DFT results

ZrSi<sub>2</sub> (No. 63), helium trapped by the silicon vacancy, lowest-energy Si site; PBEsol on rescaled r2SCAN geometries (remark: not checked against measurements); log10 of the vacancy concentration per host atom required to trap 50% of the He at 100 °C: -25.0; log10 of the vacancy concentration per host atom required to trap 50% of the He at 400 °C: -14.4; log10 of the vacancy concentration per host atom required to trap 50% of the He at 800 °C: -9.5